Computed values

Ti on Al's site with added H near the interface of amorphous Al2O3 on amorphous InGaZnO4, 1.3 Å into the amorphous Al2O3 from interface 1 by TASK (remark: one site in one model; the passivant doesn't stay bonded at the defect; its depth differs with its charge; the same calculation in HSE06 missed its lab check) => +2/+1 trap level above the valence band edge of amorphous InGaZnO$_4$ 2.29 eV
O_i near the a-SiO$_2$/a-InGaZnO$_4$ interface, site in a-SiO$_2$ at 1.8 Å from interface no. 1, coordinated by 2 Si in the +2 state and by 2 Si in the -2 state by DFT-r2SCAN (remark: one site in one model; a metastable level in HSE06; includes a wider rearrangement of the stack; the defect moves or rebonds away from this site; not converged with the cell's size; an unsure charge correction; its depth differs with its charge; the same calculation in HSE06 missed its lab check) => +2/+1 trap level above the valence band edge of amorphous InGaZnO$_4$ 0.51 eV
C_O point defect close to the interface of amorphous HfO$_2$ on amorphous InGaZnO$_4$, 6.7 Å into the a-InGaZnO$_4$ from interface 1 by DFT-r2SCAN (remark: one site in one model; one charge is only metastable; the glass itself may hold the carrier; includes a wider rearrangement of the stack; an unsure charge correction; the same calculation in HSE06 missed its lab check) => +6/+2 trap level above the valence band edge of amorphous InGaZnO$_4$ 2.11 eV